HSE06 gives a neutral missing C atom (site 3 of 7) in C7 Nb3 Ta2 Ti2 [Cm, monoclinic] (42-atom cell, μ$_{i}$ = μ$_{i}$(pure element)) (remark: doubtful: it includes the strain energy of another functional's geometry) a formation enthalpy of 0.31 eV. LDA gives the (10$\bar{1}$0) surface of Br6 Cr1 Li1 Rb2 [P$\bar{3}$m1, trigonal] (12.6 Å slab) an electron affinity (EA) of 3.87 eV. r2SCAN gives the (10$\bar{1}$0) surface of Ga3 Ge2 Sc3 Zn1 [P$\bar{6}$2m, hexagonal] (5.9 Å slab) a mean density of states in a window of roughly ±0.2 eV centred on E$_{F}$ of 0.353 states/eV per atom. PBEsol predicts that TaMnGe [P-62m] has a mean density of states in a window of roughly ±0.4 eV centred on E$_{F}$ of 0.716 states/eV per atom, a spin polarisation in the vicinity of the Fermi level of 10.25 % and a maximum site-projected spin moment of 0.751 μB.